Simulation summary

Sr2BiAlSe5 (Cmc21); r2SCAN+rVV10 shifted to the HSE06 gap; theoretical excess of the optical onset over the energy gap: 0.23 eV; E_onset (direct absorption, α = 10/μm): 3.06 eV; α_direct at λ = 589 nm: 0.00 per μm; ideal solar cell efficiency η (thickness L = 0.5 μm, direct absorption): 9.4 %
Al₂Sr₅As₆ (Pbam, No. 55); r2SCAN+rVV10 shifted to the HSE06 gap; theoretical excess of the optical onset over the energy gap: 0.64 eV; E_onset (direct absorption, α = 10/μm): 2.20 eV; α_direct at λ = 589 nm: 8.9 per μm; ideal solar cell efficiency η (thickness L = 0.5 μm, direct absorption): 17.4 %
GaSrGeH (P3m1, No. 156); r2SCAN shifted to the HSE06 gap; theoretical excess of the optical onset over the energy gap: 0.33 eV; E_onset (direct absorption, α = 10/μm): 1.94 eV; α_direct at λ = 589 nm: 17 per μm; ideal solar cell efficiency η (thickness L = 0.5 μm, direct absorption): 22.8 %
AmCs₂O₂Cl₄ (C2/m, No. 12); r2SCAN+rVV10 shifted to the HSE06 gap; theoretical excess of the optical onset over the energy gap: 0.47 eV; E_onset (direct absorption, α = 10/μm): 4.01 eV; α_direct at λ = 589 nm: 0.00 per μm; ideal solar cell efficiency η (thickness L = 0.5 μm, direct absorption): 7.6 %
InPb₂Na₂Br₇ (Imm2, No. 44); r2SCAN shifted to the HSE06 gap + spin-orbit coupling; theoretical excess of the optical onset over the energy gap: 0.00 eV; E_onset (direct absorption, α = 10/μm): 2.85 eV; α_direct at λ = 589 nm: 2.3 per μm; ideal solar cell efficiency η (thickness L = 0.5 μm, direct absorption): 27.4 %
TaTi₂O₆ (C2/m, No. 12); r2SCAN+U shifted to the HSE06 gap; theoretical excess of the optical onset over the energy gap: 0.06 eV; E_onset (direct absorption, α = 10/μm): 1.76 eV; α_direct at λ = 589 nm: 23 per μm; ideal solar cell efficiency η (thickness L = 0.5 μm, direct absorption): 30.5 %
ThScI₆ (P-31m, No. 162); r2SCAN+rVV10 shifted to the HSE06 gap; theoretical excess of the optical onset over the energy gap: 0.06 eV; E_onset (direct absorption, α = 10/μm): 1.50 eV; α_direct at λ = 589 nm: 1.6 per μm; ideal solar cell efficiency η (thickness L = 0.5 μm, direct absorption): 21.3 %
RhNaF₆ (C2/m, No. 12); r2SCAN shifted to the HSE06 gap; theoretical excess of the optical onset over the energy gap: 0.06 eV; E_onset (direct absorption, α = 10/μm): 2.04 eV; α_direct at λ = 589 nm: 20 per μm; ideal solar cell efficiency η (thickness L = 0.5 μm, direct absorption): 9.4 %
CePrBr5 (P21/m); r2SCAN+rVV10 shifted to the HSE06 gap (remark: 4f levels left out); theoretical excess of the optical onset over the energy gap: 0.56 eV; E_onset (direct absorption, α = 10/μm): 1.39 eV; α_direct at λ = 589 nm: 17 per μm; ideal solar cell efficiency η (thickness L = 0.5 μm, direct absorption): 14.9 %
SrGeVO₅ (C2/c, No. 15); r2SCAN+U shifted to the HSE06 gap; theoretical excess of the optical onset over the energy gap: 0.31 eV; E_onset (direct absorption, α = 10/μm): 4.03 eV; α_direct at λ = 589 nm: 0.00 per μm; ideal solar cell efficiency η (thickness L = 0.5 μm, direct absorption): 8.0 %
PtCu₄O₅ (P2/m, No. 10); r2SCAN shifted to the HSE06 gap; theoretical excess of the optical onset over the energy gap: 0.11 eV; E_onset (direct absorption, α = 10/μm): 2.41 eV; α_direct at λ = 589 nm: 0.00 per μm; ideal solar cell efficiency η (thickness L = 0.5 μm, direct absorption): 18.1 %
Nb₃TeBr₃Cl₄ (P3m1, No. 156); r2SCAN+rVV10 shifted to the HSE06 gap; theoretical excess of the optical onset over the energy gap: 0.00 eV; E_onset (direct absorption, α = 10/μm): 1.90 eV; α_direct at λ = 589 nm: 4.7 per μm; ideal solar cell efficiency η (thickness L = 0.5 μm, direct absorption): 26.6 %
Cs2Pr2PaSe6 (C2/m); r2SCAN+rVV10 shifted to the HSE06 gap (remark: 4f levels left out); theoretical excess of the optical onset over the energy gap: 0.07 eV; E_onset (direct absorption, α = 10/μm): 4.22 eV; α_direct at λ = 589 nm: 1.6 per μm; ideal solar cell efficiency η (thickness L = 0.5 μm, direct absorption): 15.8 %
C₁₂H₁₁Br₂CuN₃ (P2₁, No. 4); r2SCAN+rVV10 shifted to the HSE06 gap; theoretical excess of the optical onset over the energy gap: 0.32 eV; E_onset (direct absorption, α = 10/μm): 4.03 eV; α_direct at λ = 589 nm: 0.00 per μm; ideal solar cell efficiency η (thickness L = 0.5 μm, direct absorption): 2.6 %
UScBr₆ (C2/m, No. 12); r2SCAN+rVV10 shifted to the HSE06 gap; theoretical excess of the optical onset over the energy gap: 0.01 eV; E_onset (direct absorption, α = 10/μm): 2.06 eV; α_direct at λ = 589 nm: 14 per μm; ideal solar cell efficiency η (thickness L = 0.5 μm, direct absorption): 18.2 %
CsNaPdH2 (I4mm); r2SCAN shifted to the HSE06 gap; theoretical excess of the optical onset over the energy gap: 0.79 eV; E_onset (direct absorption, α = 10/μm): 1.62 eV; ideal solar cell efficiency η (thickness L = 0.5 μm, direct absorption): 11.8 %
Mn₆O₅F₇ (P1, No. 1); r2SCAN+U shifted to the HSE06 gap; theoretical excess of the optical onset over the energy gap: 0.20 eV; E_onset (direct absorption, α = 10/μm): 2.49 eV; α_direct at λ = 589 nm: 0.45 per μm; ideal solar cell efficiency η (thickness L = 0.5 μm, direct absorption): 17.8 %
BiIr₂Ti₂Sb (Pm, No. 6); r2SCAN shifted to the HSE06 gap; theoretical excess of the optical onset over the energy gap: 0.52 eV; E_onset (direct absorption, α = 10/μm): 2.44 eV; α_direct at λ = 589 nm: 0.40 per μm; ideal solar cell efficiency η (thickness L = 0.5 μm, direct absorption): 14.8 %
SrPb2GeTe4 (P2/m); r2SCAN+rVV10 shifted to the HSE06 gap; theoretical excess of the optical onset over the energy gap: 0.36 eV; E_onset (direct absorption, α = 10/μm): 1.66 eV; α_direct at λ = 589 nm: 68 per μm; ideal solar cell efficiency η (thickness L = 0.5 μm, direct absorption): 22.7 %
RbLa2CuS4 (Cmcm); r2SCAN+rVV10 shifted to the HSE06 gap; theoretical excess of the optical onset over the energy gap: 1.06 eV; E_onset (direct absorption, α = 10/μm): 3.53 eV; α_direct at λ = 589 nm: 0.40 per μm; ideal solar cell efficiency η (thickness L = 0.5 μm, direct absorption): 10.1 %
MoSeS₃Cl (P-1, No. 2); r2SCAN+rVV10 shifted to the HSE06 gap; theoretical excess of the optical onset over the energy gap: 0.32 eV; E_onset (direct absorption, α = 10/μm): 2.85 eV; α_direct at λ = 589 nm: 0.00 per μm; ideal solar cell efficiency η (thickness L = 0.5 μm, direct absorption): 10.7 %
CoGd₇I₁₂ (P1, No. 1); r2SCAN+rVV10 shifted to the HSE06 gap; theoretical excess of the optical onset over the energy gap: 0.03 eV; E_onset (direct absorption, α = 10/μm): 2.61 eV; α_direct at λ = 589 nm: 7.5 per μm; ideal solar cell efficiency η (thickness L = 0.5 μm, direct absorption): 13.5 %
BaIr2P2 (P3221); r2SCAN shifted to the HSE06 gap; theoretical excess of the optical onset over the energy gap: 0.02 eV; E_onset (direct absorption, α = 10/μm): 0.63 eV; α_direct at λ = 589 nm: 58 per μm; ideal solar cell efficiency η (thickness L = 0.5 μm, direct absorption): 13.4 %
Ga3O3N (P-6); r2SCAN shifted to the HSE06 gap; theoretical excess of the optical onset over the energy gap: 0.40 eV; E_onset (direct absorption, α = 10/μm): 4.73 eV; α_direct at λ = 589 nm: 0.00 per μm; ideal solar cell efficiency η (thickness L = 0.5 μm, direct absorption): 5.3 %